Computed values

Hf3Se5S in P31m, No. 157; PET-OMat-S+D3(BJ) (machine-learned potential); G_H: 28.35 GPa; VRH Young's modulus: 68.69 GPa; highest Γ-point phonon frequency of the simulation cell: 289.2 cm⁻¹; energy relative to the composition-weighted average of HfSe2 and HfS2 in their P-3m1 forms: 1.621 meV/atom; Voigt-Reuss-Hill Poisson ratio ν_VRH: 0.211